DFT results

According to LAK, V6As5P in P-62m (remark: doubtful: it includes the strain energy of another functional's geometry) has an energy relative to the composition-weighted average of VP and VAs in their P63/mmc forms of 4.097 meV/atom.